Calculated properties

We ran HSE06 on r2SCAN geometries on an O atom (bonded to 1 Ga and 3 Zn; 3.65 Å from the defect) at an O vacancy with one H 2.2 Å away (charge -1; as H on metal; the missing O was bonded to 1 Ga and 3 Zn; the metals nearest to the vacant site are Zn at 1.5 Å, Zn at 1.9 Å, Zn at 2.1 Å, Ga at 2.3 Å and Ga at 3.4 Å) in amorphous Ga-Zn oxide (Ga:Zn = 1:1) (remark: such values missed their lab check; a learned potential made the glass; the structure isn't a minimum in HSE06; metals trap two of the electrons) and found that its oxygen-17 quadrupolar coupling C_Q is 3.15 MHz. We ran LAK on r2SCAN geometries on an O atom (bonded to 2 Ga and 1 Zn at 1.83 to 1.97 Å) in amorphous In-Ga-Zn oxide (In:Ga:Zn = 1:4:1) (defect-free, quenched sample 4) (remark: such values missed their lab check; a learned potential made the glass) and found that its oxygen-17 quadrupolar coupling C_Q is 3.49 MHz. We ran HSE06 on r2SCAN geometries on an O atom (bonded to 1 In and 2 Ga; 3.55 Å from the defect) at interstitial H (charge +1; as a hydroxyl; nearest metals Ga at 2.4 Å, Ga at 2.5 Å, Ga at 2.9 Å, Ga at 2.9 Å and In at 3.4 Å) in amorphous InGaZnO_x (In/Ga/Zn molar ratio 2/3/1) (remark: such values missed their lab check; a learned potential made the glass) and found that its oxygen-17 quadrupolar coupling C_Q is 4.55 MHz. When an O atom (bonded to 3 Ga; 3.69 Å from the defect) at an O vacancy holding one H (charge -1; as H on metal; the missing O was bonded to 1 In and 2 Ga; nearest metals Ga at 1.7 Å, In at 1.9 Å, Ga at 2.1 Å, Ga at 3.1 Å and Ga at 3.6 Å) in amorphous In-Ga oxide (In:Ga = 1:5) is calculated with r2SCAN (remark: such values missed their lab check; a learned potential made the glass; metals trap two of the electrons, and in HSE06 such forms are almost never as stable as charge +1), the oxygen-17 quadrupolar coupling C_Q is 4.93 MHz and the η_Q is 0.42. When an O atom (of a hydroxyl; neighbours Ga at 1.91 Å (which has 4 O), Zn at 1.96 Å (3 O), Zn at 2.18 Å (5 O); H at 1.008 Å; 1.01 Å from the defect) at an O vacancy holding two H (charge +2; as one H on metal and a hydroxyl; the missing O was bonded to 1 Ga and 3 Zn; nearest metals Zn at 1.7 Å, Zn at 2.0 Å, Zn at 2.9 Å, Ga at 3.0 Å and Zn at 3.1 Å) in amorphous Ga-Zn mixed oxide with a molar Ga-to-Zn ratio of 1:2 is calculated with r2SCAN (remark: such values missed their lab check; a learned potential made the glass; includes a lasting rearrangement of the glass), the oxygen-17 quadrupolar coupling C_Q is 4.47 MHz and the η_Q is 0.68. When an O atom (bonded to 3 Ga; 3.26 Å from the defect) at interstitial H (charge -1; as a hydroxyl; nearest metals Ga at 2.4 Å, Ga at 2.6 Å, Ga at 2.8 Å, Ga at 2.9 Å and Ga at 3.1 Å) in amorphous Ga-Zn oxide (Ga:Zn = 2:1) is calculated with HSE06 on r2SCAN geometries (remark: such values missed their lab check; a learned potential made the glass; metals trap two of the electrons), the oxygen-17 quadrupolar coupling C_Q is 5.11 MHz. When an O atom (bonded to 3 In and 1 Ga at 1.95 to 2.36 Å) in amorphous In-Ga oxide (In:Ga = 2:1) (defect-free, quenched sample 7) is calculated with r2SCAN with semicore states (remark: such values missed their lab check; a learned potential made the glass), the oxygen-17 quadrupolar coupling C_Q is 2.16 MHz. We ran HSE06 on r2SCAN geometries on an O atom (bonded to 2 In and 1 Ga; 2.58 Å from the defect) at interstitial H (charge -1; as H on metal; nearest metals Ga at 1.6 Å, Ga at 1.8 Å, Ga at 2.8 Å, In at 3.0 Å and Ga at 3.2 Å) in amorphous In-Ga-Zn oxide (In:Ga:Zn = 1:2:1) (remark: such values missed their lab check; a learned potential made the glass; usually not the lowest form at this charge) and found that its oxygen-17 quadrupolar coupling C_Q is 5.05 MHz. We ran r2SCAN with semicore states on an O atom (bonded to 3 In and 1 Zn at 2.00 to 2.26 Å) in amorphous In-Ga-Zn oxide (In:Ga:Zn = 3:1:1) (defect-free, quenched sample 6) (remark: such values missed their lab check; a learned potential made the glass) and found that its oxygen-17 quadrupolar coupling C_Q is 3.88 MHz. We ran LAK on r2SCAN geometries on an O atom (bonded to 2 In and 1 Ga; to 3 In and 1 Ga without the defect; 3.22 Å from the defect) at an O vacancy (charge +2; the missing O was bonded to 2 In and 1 Ga; nearest metals Ga at 2.3 Å, In at 2.5 Å, In at 2.6 Å, Zn at 2.9 Å and In at 3.1 Å) in amorphous InGaZnO_x (In/Ga/Zn molar ratio 3/2/1) (remark: such values missed their lab check; a learned potential made the glass) and found that its oxygen-17 quadrupolar coupling C_Q is 4.19 MHz. When an O atom (neighbours Ga at 1.84 Å (which has 4 O), In at 2.03 Å (6 O), In at 2.08 Å (5 O); 2.5 Å from the defect) at interstitial H (charge -1; as H on metal; nearest metals In at 1.8 Å, In at 2.2 Å, In at 2.5 Å, Ga at 3.0 Å and Ga at 3.2 Å) in amorphous In-Ga mixed oxide with a molar In-to-Ga ratio of 1:1 is calculated with r2SCAN (remark: such values missed their lab check; a learned potential made the glass; usually not the lowest form at this charge), the oxygen-17 quadrupolar coupling C_Q is 3.64 MHz and the η_Q is 0.57. We ran LAK on r2SCAN geometries on an O atom (bonded to 2 In and 1 Ga; to 1 In and 2 Ga without the defect; 3.31 Å from the defect) at an O vacancy (charge +2; the missing O was bonded to 3 In and 1 Ga; nearest metals Ga at 2.3 Å, In at 2.3 Å, In at 2.4 Å, In at 2.7 Å and Ga at 2.9 Å) in amorphous In-Ga mixed oxide with a molar In-to-Ga ratio of 1:2 (remark: such values missed their lab check; a learned potential made the glass) and found that its oxygen-17 quadrupolar coupling C_Q is 2.73 MHz. When an O atom (bonded to 4 In; 3.67 Å from the defect) at interstitial H (charge +1; as a hydroxyl; nearest metals In at 2.6 Å, In at 2.6 Å, In at 2.6 Å, In at 2.7 Å and In at 2.8 Å) in In2O3 in the amorphous state is calculated with LAK on r2SCAN geometries (remark: such values missed their lab check; a learned potential made the glass), the oxygen-17 quadrupolar coupling C_Q is -1.68 MHz. When an O atom (bonded to 1 Ga and 3 Zn; 2.85 Å from the defect) at interstitial H (charge -1; as a hydroxyl; nearest metals Zn at 2.3 Å, Zn at 2.3 Å, Ga at 2.4 Å, Zn at 2.4 Å and Zn at 2.6 Å) in amorphous Ga-Zn mixed oxide with a molar Ga-to-Zn ratio of 1:5 is calculated with HSE06 on r2SCAN geometries (remark: such values missed their lab check; a learned potential made the glass; it may ionize in a larger cell; metals trap two of the electrons, and in HSE06 such forms are almost never as stable as charge +1), the oxygen-17 quadrupolar coupling C_Q is 2.94 MHz. When an O atom (bonded to 1 In and 3 Zn; 3.65 Å from the defect) at an O vacancy (charge +2; the missing O was bonded to 2 In and 2 Zn; nearest metals Zn at 2.3 Å, Zn at 2.3 Å, In at 2.7 Å, In at 3.0 Å and Zn at 3.0 Å) in amorphous In-Zn mixed oxide with a molar In-to-Zn ratio of 1:2 is calculated with HSE06 on r2SCAN geometries (remark: such values missed their lab check; a learned potential made the glass), the oxygen-17 quadrupolar coupling C_Q is -2.65 MHz. We ran LAK on r2SCAN geometries on an O atom (bonded to 3 In and 1 Ga; 3.49 Å from the defect) at interstitial H (charge +1; as a hydroxyl; nearest metals In at 2.5 Å, In at 2.7 Å, In at 2.9 Å, In at 3.2 Å and In at 3.3 Å) in amorphous In-Ga mixed oxide with a molar In-to-Ga ratio of 3:1 (remark: such values missed their lab check; a learned potential made the glass) and found that its oxygen-17 quadrupolar coupling C_Q is 1.93 MHz.